[HSE06 at r2SCAN's lattice] beta-Ga2O3 in C2/m, Be on Ga's site next to S on O's site, charge -1, at a 4-fold site of Ga and a 3-fold site of O, Cs symmetry: ⟨d(Be–O)⟩ over 3 O neighbors of the defect Be = 1.642 Å